Simulation summary

Ir(C2H4)Cp adsorbed on Si-terminated IrSi(011) (axes b < a < c) / rev-vdW-DF2 / shortest bond from adsorbate Ir to surface Si 2.47 Å / shortest bond from adsorbate Ir to surface Ir 3.02 Å / longest Ir-C bond length within the adsorbate 2.40 Å / longest C-C bond length within the adsorbate 1.44 Å